KMgSbBr2Cl4 (C2) | PBEsol | volume per atom: 31 Å³ per atom
CrCu5 (Cmmm) | PET-OMat-S (machine-learned potential) | volume per atom: 12 Å³ per atom